Computed values

When Gd2CuO4 in I4/mmm is calculated with r2SCAN+rVV10, the computed minimum direct band gap is 0.96 eV.
We ran DD-RSH-CAM with spin-orbit coupling on marcasite-type RuP2 in Pnnm (on the r2SCAN structure) and found that its computed minimum direct band gap is 1.60 eV.
When monoclinic ZnWO4 (on the r2SCAN structure) is calculated with an optimally tuned hybrid with spin-orbit coupling, the computed minimum direct band gap is 4.85 eV.
We ran HSE06 on CuFeSe2 in P-42m (on the r2SCAN structure) and found that its computed minimum direct band gap is 1.61 eV.
When double perovskite Ba2MgWO6 in Fm-3m (on the r2SCAN structure) is calculated with evGW0, the computed minimum direct band gap is 5.11 eV.
When NaH in Fm-3m is calculated with SCAN, the computed minimum direct band gap is 5.28 eV.
We ran DD-r2SCANH with spin-orbit coupling on Na3Sn2ClF6 in R-3c (on the r2SCAN structure) and found that its computed minimum direct band gap is 6.06 eV.
We ran r2SCAN0 on β-FeSO4 and found that its computed minimum direct band gap is 5.38 eV.